Band gap, by material and method

Ce7Ni3 (P63mc)
- experiment: 0 eV (Th7Fe3 type, a metal, no gap)
- calculated, r2SCAN: 0.00 eV

YbMo6Se8 (R-3)
- experiment: 0 eV (hR15, a metal, no gap)
- calculated, HSE06: 0.00 eV
- calculated, r2SCAN: 0.00 eV

Ta3Rh (Pm-3n)
- experiment: 0 eV (A15, a metal, no gap)
- calculated, rev-vdW-DF2: 0.00 eV
- calculated, LDA: 0.00 eV
- calculated, r2SCAN: 0.00 eV
- calculated, LAK: 0.00 eV
- calculated, MS-B86bl: 0.00 eV
- calculated, PBEsol: 0.00 eV
- calculated, r2SCAN+SOC: 0.00 eV
- calculated, HSE06: 0.00 eV

Ta3Pb (Pm-3n)
- experiment: 0 eV (a metal, no gap)
- calculated, PBEsol: 0.00 eV
- calculated, r2SCAN+rVV10: 0.00 eV
- calculated, WC: 0.00 eV
- calculated, r2SCAN: 0.00 eV
- calculated, revPBE: 0.00 eV